Within r2SCAN+D3(BJ), Sn4S3Se4Te (P3m1) is found to have a volume per atom of 25.7 Å3/atom.
Within LDA, AuSiAs (F-43m) (at the lattice parameters of NiSiAs) is found to have a computed band gap of 0.00 eV.